First-principles data

Q: What does r2SCAN+rVV10 give for wurtzite AlN:Mg,Hf (25 cation% Mg, 25 cation% Hf, substituted only in every second basal plane) (no applied stress, Al₂₄Mg₁₂Hf₁₂N₄₈ supercell, polarization reversed uniformly by way of the layered hexagonal phase)?
A: The mean distance moved by the anions relative to the cations is 1.147 Å and the path-averaged Z* per anion is -2.96 e.

Task: estimate the r2SCAN+rVV10 result for Be-substituted polar orthorhombic HfO₂ with Be on 3.12% of cation sites and 1.56% of the O sites vacant to compensate it (Hf₃₁BeO₆₃ SQS (one configuration), (001) film strained biaxially by 0%, collective polarization reversal with role reversal of polar and spacer layers).
Answer: mean distance moved by the anions relative to the cations 0.500 Å and path-averaged Z* per anion -1.99 e

Task: estimate the r2SCAN+rVV10 result for hafnium-doped wurtzite Al₀.₇₅Sc₀.₂₅N (6.25% of the cation sites) with 2.08% compensating cation vacancies (0% biaxially strained (0001) film, disorder represented by a single Al₃₂Sc₁₂Hf₃N₄₈ SQS, concerted polarization flip through the flat-layered hexagonal structure).
Answer: mean distance moved by the anions relative to the cations 0.959 Å and path-averaged Z* per anion -3.03 e